First-principles data

PBEsol on HSE06 geometries predicts that the point defect Hf(i) in Si (charge +2, spin 1, about C3v symmetry, nucleus: Si with 4 Si at 2.33 to 2.44 Å and 1 Hf at 2.56 Å, 2.56 Å from the atom with the most spin) (remark: the ground state is unsure) has a net spin within the atom's Voronoi cell of 0.066 electrons.